Relaxed structures from a DFT study of interstitial H at the coincidence interface of Al-terminated θ-CuAl2(001) with Ta-terminated WC-type TaN(0001)

They can include metastable forms and reference structures, such as a clean host or a free molecule. Learned potentials proposed many of the starting structures, and made any amorphous part.

A periodic cell (Al62Cu31HN45Ta60), relaxed in r2SCAN with the first 48 atoms held:
199
Lattice="6.0007 6.0007 0 -12.0015 6.0007 0 -0.9272 -0.064 23.9931" pbc="T T T"
Cu -1.676 2.666 0.045
Cu 0.016 4.354 0.049
Al -8.408 5.082 0.227
Al -3.831 6.52 0.214
Al -1 6.489 0.239
Al 1.745 6.916 0.224
Al -7.107 9.763 0.186
Al -3.812 3.678 0.258
Al -6.543 7.135 0.324
Al -4.467 9.224 0.326
Al 0.644 2.031 0.43
Al 2.367 4.183 0.426
Al 4.484 6.301 0.42
Al -0.233 8.9 1.346
N -9.531 5.256 20.32
N -7.523 7.259 20.347
N -5.535 9.249 20.348
N -1.137 2.862 20.418
N -3.934 3.651 20.368
N -6.737 4.447 20.389
N 0.883 4.844 20.41
N -1.928 5.659 20.368
N -12.331 6.046 20.366
N -4.745 6.469 20.356
N 2.879 6.842 20.411
N 0.071 7.654 20.395
N -10.321 8.055 20.365
N -2.721 8.462 20.39
N -8.333 10.058 20.376
Ta -4.314 2.047 21.843
Ta -5.137 4.861 21.806
Ta -7.973 5.676 21.791
Ta -0.339 6.023 21.839
Ta -10.721 6.429 21.774
Ta -3.154 6.846 21.805
Ta -8.712 8.436 21.81
Ta -3.969 9.682 21.793
Ta -6.727 10.421 21.815
Ta -1.525 1.22 21.89
Ta 0.488 3.234 21.888
Ta -2.366 4.076 21.852
Ta 2.478 5.23 21.939
Ta -5.948 7.657 21.87
Ta -1.124 8.832 21.93
Cu -6.841 4.748 23.86
Cu -3.059 8.53 23.858
Cu -11.805 5.641 23.961
Cu -9.945 7.494 23.956
Cu -8.241 8.465 1.944
Cu -5.797 10.902 1.923
Cu -2.861 2.038 1.954
Cu 0.594 5.537 1.996
Cu -5.37 5.361 2.058
Cu -2.608 8.104 2.092
Al -1.36 4.013 2.452
Al -9.699 6.37 2.523
Al -0.582 1.232 2.993
Al 1.444 3.261 3.032
Al -4.591 3.238 3.333
Al -7.73 4.435 3.257
Al -3.301 6.072 3.318
Al -6.461 7.304 3.273
Al -4.519 9.235 3.27
Al -7.71 10.391 3.276
Al 2.463 6.212 3.372
Al -0.528 7.305 3.416
Cu -5.514 11.307 4.242
Cu -2.513 2.323 4.305
Cu -8.59 8.164 4.27
Cu 0.381 5.238 4.38
Cu -5.568 5.292 4.432
Cu -2.544 8.275 4.494
Al -10.626 7.305 5.395
Al -6.591 9.26 5.404
Al -0.471 3.232 5.514
Al -3.463 4.341 5.465
Al 2.433 4.271 5.53
Al 4.402 6.28 5.497
Al -6.503 3.24 5.588
Al -7.652 6.147 5.626
Al 1.396 7.296 5.623
Al -4.61 7.389 5.569
Al -1.617 6.24 5.729
Al -3.57 10.27 5.698
Cu -2.511 2.371 6.704
Cu -8.656 8.234 6.682
Cu -5.598 11.387 6.652
Cu -5.392 5.3 6.796
Cu 0.424 5.265 6.855
Cu -2.499 8.323 6.965
Cu -5.25 9.018 7.42
Al -9.529 6.206 7.938
Al -7.603 10.226 7.856
Al -5.058 2.743 7.964
Al -7.384 4.356 7.981
Al 2.452 6.225 7.983
Al -0.808 1.002 8.149
Al 1.683 3.569 8.136
Al -2.986 4.655 8.065
Al -6.713 7.111 8.112
H 0.336 2.385 8.415
Cu -0.769 3.652 8.404
Al -1.019 6.688 8.379
Al -3.971 7.159 8.487
Cu -3.488 9.698 8.943
Cu -2.798 2.323 9.011
Cu -5.524 11.038 8.997
Cu -5.259 5.031 9.145
Cu -8.615 8.247 9.117
Al -1.214 2.867 10.839
Al -3.946 3.62 10.819
Al -6.888 4.403 10.823
Al 0.821 4.8 10.766
Al -9.592 5.31 10.834
Al -1.932 5.653 10.815
Al 2.806 6.84 10.843
Al 0.013 7.629 10.807
Al -5.479 9.278 10.8
Al -8.312 10.04 10.802
Al -0.361 0.123 10.924
Al -4.744 6.515 10.941
Al -7.457 7.181 10.873
Al -10.312 8.048 10.858
Al -2.73 8.383 10.879
Ta -1.534 1.246 13.137
Ta -4.343 2.038 13.11
Ta 0.475 3.237 13.107
Ta -2.328 4.049 13.108
Ta -5.13 4.837 13.138
Ta 2.475 5.234 13.098
Ta -7.923 5.641 13.105
Ta -0.32 6.031 13.123
Ta -10.715 6.441 13.132
Ta -3.118 6.834 13.142
Ta -5.924 7.659 13.117
Ta -8.717 8.447 13.147
Ta -1.125 8.833 13.119
Ta -3.918 9.644 13.146
Ta -6.718 10.444 13.124
N -1.136 2.855 14.589
N -3.937 3.65 14.585
N -6.737 4.448 14.588
N 0.874 4.845 14.582
N -9.53 5.255 14.591
N -1.926 5.651 14.594
N -12.337 6.056 14.592
N -4.736 6.453 14.593
N 2.86 6.849 14.586
N -7.528 7.253 14.588
N 0.063 7.645 14.591
N -10.335 8.062 14.591
N -2.727 8.45 14.595
N -5.533 9.259 14.594
N -8.338 10.06 14.589
Ta -1.532 1.25 16.035
Ta -4.33 2.045 16.031
Ta 0.47 3.25 16.032
Ta -2.329 4.046 16.031
Ta -5.128 4.845 16.028
Ta 2.47 5.249 16.032
Ta -7.927 5.649 16.023
Ta -0.327 6.045 16.034
Ta -10.732 6.453 16.026
Ta -3.126 6.846 16.033
Ta -5.927 7.649 16.026
Ta -8.73 8.452 16.027
Ta -1.126 8.845 16.034
Ta -3.927 9.649 16.026
Ta -6.731 10.454 16.027
N -1.133 2.852 17.494
N -3.931 3.648 17.486
N -6.731 4.447 17.481
N 0.87 4.851 17.495
N -9.531 5.253 17.468
N -1.928 5.649 17.487
N -12.338 6.057 17.479
N -4.732 6.452 17.479
N 2.868 6.851 17.495
N -7.53 7.253 17.472
N 0.07 7.65 17.491
N -10.336 8.059 17.479
N -2.726 8.451 17.483
N -5.533 9.253 17.474
N -8.336 10.058 17.482
Ta -4.329 2.046 18.947
Ta -2.328 4.048 18.943
Ta -5.129 4.847 18.931
Ta -7.926 5.648 18.916
Ta -0.325 6.049 18.947
Ta -10.732 6.453 18.915
Ta -3.126 6.851 18.932
Ta -5.928 7.651 18.925
Ta -8.729 8.453 18.925
Ta -3.925 9.649 18.918
Ta -6.731 10.452 18.927
Ta -1.53 1.252 18.956
Ta 0.47 3.251 18.955
Ta 2.472 5.25 18.958
Ta -1.126 8.849 18.953

A periodic cell (Al62Cu31HN45Ta60), relaxed in r2SCAN with the first 48 atoms held:
199
Lattice="6.0007 6.0007 0 -12.0015 6.0007 0 -0.9272 -0.064 23.9931" pbc="T T T"
Cu -1.676 2.666 0.045
Cu 0.016 4.354 0.049
Al -8.408 5.082 0.227
Al -3.831 6.52 0.214
Al -1 6.489 0.239
Al 1.745 6.916 0.224
Al -7.107 9.763 0.186
Al -3.812 3.678 0.258
Al -6.543 7.135 0.324
Al -4.467 9.224 0.326
Al 0.644 2.031 0.43
Al 2.367 4.183 0.426
Al 4.484 6.301 0.42
Al -0.233 8.9 1.346
N -9.531 5.256 20.32
N -7.523 7.259 20.347
N -5.535 9.249 20.348
N -1.137 2.862 20.418
N -3.934 3.651 20.368
N -6.737 4.447 20.389
N 0.883 4.844 20.41
N -1.928 5.659 20.368
N -12.331 6.046 20.366
N -4.745 6.469 20.356
N 2.879 6.842 20.411
N 0.071 7.654 20.395
N -10.321 8.055 20.365
N -2.721 8.462 20.39
N -8.333 10.058 20.376
Ta -4.314 2.047 21.843
Ta -5.137 4.861 21.806
Ta -7.973 5.676 21.791
Ta -0.339 6.023 21.839
Ta -10.721 6.429 21.774
Ta -3.154 6.846 21.805
Ta -8.712 8.436 21.81
Ta -3.969 9.682 21.793
Ta -6.727 10.421 21.815
Ta -1.525 1.22 21.89
Ta 0.488 3.234 21.888
Ta -2.366 4.076 21.852
Ta 2.478 5.23 21.939
Ta -5.948 7.657 21.87
Ta -1.124 8.832 21.93
Cu -6.841 4.748 23.86
Cu -3.059 8.53 23.858
Cu -11.805 5.641 23.961
Cu -9.945 7.494 23.956
Cu -8.231 8.471 1.944
Cu -5.789 10.908 1.934
Cu -2.862 2.037 1.959
Cu 0.604 5.527 2.007
Cu -5.368 5.358 2.057
Cu -2.607 8.115 2.097
Al -1.359 4.019 2.451
Al -9.692 6.378 2.521
Al -0.582 1.229 2.989
Al 1.454 3.256 3.043
Al -4.599 3.227 3.343
Al -7.725 4.429 3.257
Al -3.298 6.078 3.308
Al -6.449 7.312 3.272
Al -4.506 9.253 3.284
Al -7.707 10.405 3.276
Al 2.466 6.22 3.39
Al -0.53 7.292 3.415
Cu -2.489 2.335 4.31
Cu -8.585 8.163 4.268
Cu -5.501 11.338 4.261
Cu 0.397 5.221 4.403
Cu -5.565 5.295 4.427
Cu -2.544 8.265 4.502
Al -3.454 4.356 5.438
Al -6.57 9.283 5.386
Al 2.486 4.295 5.549
Al 4.421 6.308 5.529
Al -10.599 7.319 5.463
Al -6.509 3.244 5.584
Al -0.462 3.232 5.592
Al -7.644 6.129 5.626
Al 1.379 7.302 5.629
Al -4.617 7.393 5.571
Al -1.592 6.229 5.731
Al -3.571 10.258 5.736
Cu -2.545 2.391 6.7
Cu -8.547 8.229 6.667
Cu -5.603 11.372 6.674
Cu -5.389 5.289 6.796
Cu 0.477 5.253 6.87
Cu -2.489 8.306 6.972
Cu -5.322 8.999 7.441
Al 1.457 3.162 7.883
Al -7.678 10.293 7.857
Al -5.028 2.764 7.965
Al -7.4 4.348 7.982
Al -3.015 4.703 8.012
Al -9.547 6.239 7.972
Al 2.473 6.265 7.984
Al -0.628 1.22 8.127
Al -6.737 7.072 8.16
Al -1 6.689 8.371
Al -3.997 7.175 8.491
Cu -0.743 3.923 8.603
Cu -3.525 9.71 8.921
Cu -2.701 2.394 9.003
Cu -5.57 11.046 9.004
Cu -5.273 5.025 9.145
Cu -8.643 8.31 9.107
H 1.389 6.18 9.66
Al 1.644 2.059 10.819
Al -3.94 3.601 10.806
Al 3.67 4.078 10.805
Al -6.894 4.406 10.827
Al 0.794 4.85 10.781
Al -9.605 5.299 10.838
Al -1.908 5.619 10.807
Al 2.795 6.851 10.817
Al -0.003 7.62 10.812
Al -5.49 9.261 10.787
Al -0.381 0.144 10.923
Al -1.168 2.852 10.853
Al -4.75 6.507 10.938
Al -7.486 7.193 10.867
Al -2.727 8.376 10.861
Ta -1.533 1.25 13.143
Ta -4.35 2.032 13.097
Ta 0.481 3.239 13.111
Ta -2.332 4.043 13.11
Ta -5.135 4.832 13.136
Ta 2.475 5.241 13.083
Ta -7.927 5.641 13.1
Ta -0.327 6.03 13.124
Ta -10.716 6.444 13.127
Ta -3.123 6.83 13.136
Ta -5.93 7.657 13.111
Ta -8.722 8.448 13.142
Ta -1.131 8.834 13.121
Ta -3.922 9.641 13.141
Ta -6.719 10.445 13.122
N -1.136 2.856 14.591
N -3.943 3.646 14.583
N -6.74 4.448 14.587
N 0.873 4.847 14.581
N -9.533 5.254 14.586
N -1.932 5.65 14.594
N -12.336 6.056 14.59
N -4.739 6.45 14.59
N 2.86 6.85 14.584
N -7.531 7.253 14.585
N 0.059 7.647 14.591
N -10.334 8.062 14.591
N -2.731 8.447 14.593
N -5.535 9.258 14.59
N -8.337 10.059 14.584
Ta -1.533 1.25 16.035
Ta -4.333 2.045 16.029
Ta 0.469 3.251 16.032
Ta -2.332 4.046 16.03
Ta -5.131 4.844 16.026
Ta 2.469 5.251 16.029
Ta -7.93 5.648 16.02
Ta -0.329 6.046 16.033
Ta -10.732 6.453 16.024
Ta -3.129 6.845 16.031
Ta -5.929 7.648 16.023
Ta -8.73 8.452 16.024
Ta -1.129 8.844 16.032
Ta -3.929 9.648 16.023
Ta -6.732 10.453 16.024
N -1.134 2.853 17.493
N -3.933 3.647 17.485
N -6.733 4.447 17.48
N 0.87 4.851 17.494
N -9.532 5.252 17.467
N -1.93 5.649 17.486
N -12.339 6.056 17.478
N -4.734 6.451 17.478
N 2.867 6.851 17.494
N -7.532 7.253 17.471
N 0.069 7.65 17.491
N -10.336 8.059 17.478
N -2.728 8.45 17.482
N -5.534 9.253 17.472
N -8.337 10.058 17.48
Ta -4.33 2.046 18.946
Ta -2.329 4.048 18.942
Ta -5.13 4.847 18.93
Ta -7.927 5.648 18.915
Ta -0.325 6.049 18.947
Ta -10.732 6.453 18.914
Ta -3.127 6.85 18.931
Ta -5.929 7.651 18.924
Ta -8.729 8.453 18.924
Ta -3.926 9.649 18.917
Ta -6.731 10.452 18.925
Ta -1.531 1.252 18.955
Ta 0.47 3.251 18.954
Ta 2.471 5.25 18.956
Ta -1.127 8.848 18.953

A periodic cell (Al62Cu31HN45Ta60), relaxed in r2SCAN with the first 48 atoms held:
199
Lattice="6.0007 6.0007 0 -12.0015 6.0007 0 -0.9272 -0.064 23.9931" pbc="T T T"
Cu -1.676 2.666 0.045
Cu 0.016 4.354 0.049
Al -8.408 5.082 0.227
Al -3.831 6.52 0.214
Al -1 6.489 0.239
Al 1.745 6.916 0.224
Al -7.107 9.763 0.186
Al -3.812 3.678 0.258
Al -6.543 7.135 0.324
Al -4.467 9.224 0.326
Al 0.644 2.031 0.43
Al 2.367 4.183 0.426
Al 4.484 6.301 0.42
Al -0.233 8.9 1.346
N -9.531 5.256 20.32
N -7.523 7.259 20.347
N -5.535 9.249 20.348
N -1.137 2.862 20.418
N -3.934 3.651 20.368
N -6.737 4.447 20.389
N 0.883 4.844 20.41
N -1.928 5.659 20.368
N -12.331 6.046 20.366
N -4.745 6.469 20.356
N 2.879 6.842 20.411
N 0.071 7.654 20.395
N -10.321 8.055 20.365
N -2.721 8.462 20.39
N -8.333 10.058 20.376
Ta -4.314 2.047 21.843
Ta -5.137 4.861 21.806
Ta -7.973 5.676 21.791
Ta -0.339 6.023 21.839
Ta -10.721 6.429 21.774
Ta -3.154 6.846 21.805
Ta -8.712 8.436 21.81
Ta -3.969 9.682 21.793
Ta -6.727 10.421 21.815
Ta -1.525 1.22 21.89
Ta 0.488 3.234 21.888
Ta -2.366 4.076 21.852
Ta 2.478 5.23 21.939
Ta -5.948 7.657 21.87
Ta -1.124 8.832 21.93
Cu -6.841 4.748 23.86
Cu -3.059 8.53 23.858
Cu -11.805 5.641 23.961
Cu -9.945 7.494 23.956
Cu -8.221 8.464 1.945
Cu -5.783 10.9 1.935
Cu -2.855 2.03 1.96
Cu 0.614 5.519 2.012
Cu -5.35 5.35 2.057
Cu -2.592 8.102 2.099
Al -1.348 4.008 2.441
Al -9.681 6.37 2.522
Al -0.571 1.217 2.99
Al 1.465 3.25 3.049
Al -4.577 3.224 3.343
Al -7.71 4.427 3.26
Al -3.274 6.065 3.314
Al -6.435 7.305 3.272
Al -4.49 9.247 3.285
Al -7.695 10.394 3.283
Al 2.481 6.212 3.394
Al -0.508 7.285 3.422
Cu -2.463 2.329 4.311
Cu -8.573 8.152 4.269
Cu -5.483 11.33 4.263
Cu 0.413 5.212 4.417
Cu -5.537 5.291 4.429
Cu -2.522 8.261 4.501
Al -3.422 4.35 5.448
Al -6.555 9.274 5.397
Al 4.438 6.296 5.536
Al -10.599 7.326 5.465
Al -6.48 3.233 5.586
Al -0.449 3.243 5.648
Al 2.503 4.285 5.556
Al -7.622 6.122 5.627
Al 1.409 7.29 5.632
Al -4.591 7.389 5.576
Al -1.564 6.227 5.748
Al -3.548 10.246 5.734
Cu -2.538 2.368 6.703
Cu -8.538 8.218 6.667
Cu -5.577 11.362 6.675
Cu -5.364 5.284 6.793
Cu 0.513 5.27 6.9
Cu -2.464 8.292 6.977
Cu -5.294 8.998 7.453
Al 1.499 3.195 7.912
Al -9.515 6.225 7.939
Al -7.62 10.255 7.871
Al -5.004 2.726 7.981
Al -7.364 4.337 7.977
Al -2.992 4.674 8.032
Al 2.542 6.23 7.985
Al -0.565 1.249 8.084
Al -6.711 7.07 8.153
Al -0.976 6.681 8.4
Al -3.979 7.166 8.495
Cu -0.708 3.939 8.633
Cu -3.486 9.704 8.914
Cu -2.684 2.356 9.006
Cu -5.523 11.065 9.02
Cu -5.248 5.011 9.14
Cu -8.628 8.28 9.111
Al -5.466 9.176 10.687
Al 1.641 2.059 10.81
Al -3.93 3.608 10.812
Al -6.864 4.4 10.827
Al 0.785 4.82 10.766
Al -9.527 5.328 10.778
Al -1.91 5.63 10.811
Al 2.773 6.863 10.819
Al 0.007 7.634 10.821
Al -8.321 10.062 10.778
Al -0.427 0.175 10.885
Al -1.186 2.876 10.854
Al -4.729 6.481 10.94
Al -7.468 7.192 10.87
Al -2.711 8.367 10.856
H -5.104 10.814 12.197
Ta -1.552 1.253 13.13
Ta -4.352 2.045 13.111
Ta 0.471 3.239 13.103
Ta -2.337 4.052 13.112
Ta -5.134 4.837 13.14
Ta 2.463 5.241 13.092
Ta -7.923 5.641 13.098
Ta -0.328 6.033 13.13
Ta -10.718 6.463 13.121
Ta -3.119 6.832 13.14
Ta -5.928 7.654 13.107
Ta -8.727 8.448 13.133
Ta -1.127 8.834 13.12
Ta -3.905 9.621 13.136
Ta -6.752 10.437 13.12
N -1.143 2.857 14.589
N -3.943 3.65 14.589
N -6.742 4.45 14.588
N 0.867 4.847 14.581
N -9.536 5.255 14.578
N -1.931 5.652 14.598
N -12.344 6.058 14.583
N -4.739 6.454 14.591
N 2.852 6.851 14.586
N -7.533 7.254 14.58
N 0.059 7.649 14.595
N -10.34 8.06 14.582
N -2.731 8.45 14.591
N -5.538 9.261 14.582
N -8.346 10.061 14.578
Ta -1.536 1.251 16.033
Ta -4.334 2.047 16.033
Ta 0.465 3.251 16.029
Ta -2.333 4.047 16.032
Ta -5.132 4.847 16.029
Ta 2.465 5.25 16.029
Ta -7.932 5.65 16.018
Ta -0.331 6.047 16.036
Ta -10.736 6.453 16.02
Ta -3.131 6.847 16.032
Ta -5.932 7.65 16.021
Ta -8.733 8.451 16.021
Ta -1.13 8.847 16.034
Ta -3.932 9.65 16.02
Ta -6.736 10.454 16.021
N -1.135 2.852 17.492
N -3.934 3.648 17.487
N -6.734 4.448 17.48
N 0.868 4.851 17.494
N -9.535 5.253 17.464
N -1.931 5.651 17.488
N -12.341 6.056 17.475
N -4.735 6.453 17.478
N 2.866 6.851 17.494
N -7.534 7.254 17.468
N 0.067 7.651 17.492
N -10.338 8.059 17.475
N -2.73 8.453 17.481
N -5.536 9.255 17.469
N -8.339 10.058 17.478
Ta -4.33 2.046 18.948
Ta -2.329 4.049 18.943
Ta -5.131 4.848 18.931
Ta -7.928 5.649 18.915
Ta -0.326 6.05 18.948
Ta -10.733 6.454 18.912
Ta -3.128 6.851 18.931
Ta -5.93 7.652 18.923
Ta -8.731 8.454 18.923
Ta -3.927 9.65 18.916
Ta -6.733 10.452 18.924
Ta -1.531 1.252 18.955
Ta 0.469 3.251 18.954
Ta 2.47 5.251 18.957
Ta -1.128 8.849 18.953

A slab (Al62Cu31HN45Ta60), relaxed in r2SCAN with the first 48 atoms held:
199
Lattice="6.0007 6.0007 0 -12.0015 6.0007 0 0 0 35.52" pbc="T T F"
N 1.68 2.054 13.746
N -9.531 5.256 13.701
N -1.928 5.659 13.749
N 5.671 6.046 13.747
N -4.745 6.469 13.737
N -7.523 7.259 13.728
N -5.535 9.249 13.729
N -1.137 2.862 13.8
N -3.934 3.651 13.75
N 3.668 4.057 13.757
N -6.737 4.447 13.77
N 0.883 4.844 13.791
N 2.879 6.842 13.792
N 0.071 7.654 13.776
N -2.721 8.462 13.771
Ta -2.366 4.076 15.233
Ta -5.137 4.861 15.187
Ta -7.973 5.676 15.172
Ta -0.339 6.023 15.22
Ta -10.721 6.429 15.155
Ta -3.154 6.846 15.186
Ta 1.687 8.048 15.224
Ta -8.712 8.436 15.191
Ta -3.969 9.682 15.174
Ta -6.727 10.421 15.196
Ta -1.525 1.22 15.271
Ta 0.488 3.234 15.269
Ta 2.478 5.23 15.32
Ta -5.948 7.657 15.251
Ta -1.124 8.832 15.311
Cu -6.841 4.748 17.242
Cu -3.059 8.53 17.239
Cu -9.945 7.494 17.337
Cu -5.804 11.642 17.342
Cu -2.603 2.602 17.419
Cu -0.912 4.29 17.423
Al -4.739 3.614 17.632
Al -9.335 5.018 17.601
Al -1.927 6.425 17.613
Al -4.758 6.456 17.589
Al 0.818 6.852 17.598
Al -8.035 9.699 17.561
Al -7.471 7.071 17.698
Al -5.394 9.16 17.7
Al -0.283 1.967 17.804
Al 1.44 4.119 17.8
Al 3.557 6.237 17.795
Al -1.16 8.836 18.72
H -5.112 10.836 5.398
Ta -1.54 1.264 6.517
Ta 0.474 3.25 6.517
Ta -2.329 4.057 6.512
Ta -5.125 4.849 6.507
Ta 2.475 5.251 6.518
Ta -7.919 5.657 6.505
Ta -0.331 6.054 6.508
Ta -10.735 6.452 6.497
Ta -3.134 6.862 6.508
Ta -5.933 7.642 6.505
Ta 1.666 8.052 6.513
Ta -8.73 8.453 6.509
Ta -1.138 8.859 6.509
Ta -3.933 9.657 6.492
Ta -6.729 10.458 6.498
N 1.666 2.063 7.976
N -1.132 2.857 7.99
N -3.931 3.653 7.986
N 3.661 4.058 7.977
N -6.73 4.453 7.981
N 0.868 4.856 7.988
N -9.534 5.258 7.971
N -1.93 5.655 7.985
N 5.664 6.06 7.979
N -4.731 6.453 7.981
N 2.867 6.856 7.991
N -7.535 7.258 7.978
N 0.069 7.655 7.986
N -2.728 8.453 7.976
N -5.535 9.258 7.971
Ta -1.528 1.25 9.417
Ta 0.472 3.252 9.416
Ta -2.325 4.049 9.414
Ta -5.125 4.848 9.407
Ta 2.472 5.252 9.418
Ta -7.928 5.65 9.398
Ta -0.325 6.05 9.414
Ta -10.73 6.453 9.396
Ta -3.125 6.849 9.405
Ta -5.927 7.652 9.399
Ta 1.674 8.049 9.416
Ta -8.729 8.453 9.402
Ta -1.125 8.849 9.409
Ta -3.927 9.651 9.393
Ta -6.73 10.453 9.399
N -9.531 5.253 10.845
N 1.667 2.057 10.86
N -1.13 2.854 10.879
N -3.93 3.651 10.87
N 3.668 4.057 10.864
N -6.73 4.449 10.862
N 0.871 4.853 10.88
N -1.928 5.653 10.869
N 5.666 6.056 10.859
N -4.73 6.453 10.859
N 2.87 6.853 10.881
N -7.53 7.255 10.852
N 0.07 7.653 10.874
N -2.727 8.454 10.861
N -5.531 9.255 10.85
Ta -1.529 1.252 12.337
Ta 0.471 3.251 12.337
Ta -2.327 4.05 12.325
Ta -5.129 4.849 12.311
Ta 2.473 5.251 12.34
Ta -7.926 5.649 12.295
Ta -0.324 6.051 12.329
Ta -10.73 6.453 12.293
Ta -3.126 6.853 12.31
Ta -5.928 7.652 12.303
Ta 1.673 8.048 12.329
Ta -8.728 8.453 12.305
Ta -1.126 8.85 12.333
Ta -3.925 9.65 12.294
Ta -6.73 10.452 12.305
Cu -3.775 1.975 19.349
Cu -9.138 8.395 19.315
Cu -6.73 10.84 19.3
Cu -0.327 5.45 19.369
Cu -6.33 5.25 19.454
Cu -3.55 7.996 19.46
Al -2.288 3.949 19.863
Al -10.62 6.296 19.884
Al -1.507 1.151 20.372
Al 0.529 3.178 20.394
Al -5.465 9.15 20.634
Al -2.68 10.323 20.624
Al -5.532 3.126 20.73
Al 3.385 4.301 20.679
Al -4.254 5.952 20.675
Al 1.53 6.127 20.741
Al -7.389 7.195 20.661
Al -1.468 7.208 20.773
Cu -9.51 8.086 21.63
Cu -6.42 11.228 21.623
Cu -3.461 2.194 21.726
Cu -0.547 5.128 21.749
Cu -6.51 5.162 21.831
Cu -3.513 8.156 21.858
Al 0.435 1.266 22.756
Al -7.439 9.154 22.831
Al -1.463 3.151 22.94
Al -4.394 4.234 22.854
Al 1.533 4.177 22.882
Al 3.472 6.149 22.883
Al -8.573 6.062 22.959
Al -2.544 6.116 23.014
Al -5.556 7.219 23.008
Al 0.43 7.178 23.022
Al -1.51 9.099 22.997
Al -4.496 10.152 23.065
Cu -9.464 8.165 24.044
Cu -6.522 11.25 24.039
Cu -3.54 2.231 24.117
Cu -6.392 5.058 24.218
Cu -0.476 5.158 24.246
Cu -3.566 8.159 24.358
Cu -5.969 8.979 24.913
Al -10.502 6.214 25.078
Al -1.462 1.194 25.234
Al 0.566 3.066 25.162
Al 3.608 4.108 25.269
Al 1.651 5.987 25.32
Al -7.562 7.044 25.3
Al -2.543 10.269 25.31
Al -4.236 4.45 25.517
Al -0.139 8.52 25.479
Cu -1.934 3.653 25.572
Al -2.161 6.534 25.611
Al -4.938 7.018 26.201
Cu -3.667 2.076 26.479
Cu -6.421 5.042 26.607
Cu -6.272 11.205 26.555
Cu -9.39 7.946 26.697
Cu -4.366 9.365 26.814
Al -0.42 4.9 27.027
Al -6.917 8.996 27.36
Al 0.209 1.709 27.479
Al 2.03 4.107 27.507
Al 3.813 6.145 27.648
Al -10.092 5.645 27.673
Al -2.982 5.278 27.912
Al -1.171 7.35 28.022
Al -2.095 9.872 27.999
Al -5.138 3.326 28.087
Al -7.722 6.638 28.127
Al 1.299 6.619 28.127
Al -2.048 2.867 28.166
Al -3.748 7.773 28.598
Al -5.458 5.763 28.988
